With DFT-r2SCAN, we obtain for anti-Ruddlesden-Popper Sr$_4$Sb$_2$O (I4/mmm) an ε$_{inf}$ of 7.16, a lowest zone-centre optical mode frequency of -32 1/cm and a highest Γ-point phonon frequency including LO–TO splitting of 338 1/cm.